compound, system, functional, remark, emission width at 0 K (electron capture at charge -2) [eV], emission width at 0 K (hole capture at charge -3) [eV]
θ-aluminum(III) oxide, "Al vacancy, on the Al site with 4 O neighbours at a mean 1.77 Å, net spin 1 μB at charge -2 and 0 μB at charge -3", HSE06, an unsure charge correction; such values missed their lab check, 0.77, 0.65